Calculated properties

[r2SCAN+rVV10] Cl-exchanged OH,H-co-terminated Si(100)-(2×1) (one OH and one H per dimer, every OH on the same side of the row) with 3.4 OH per nm² converted to Cl, removal of one surface atom as SiCl(g), 1.18 nm² cell (remark: not checked against measurements; an upper bound): minimum removal energy over the sites sampled, any ligands coming from the surface = 6.30 eV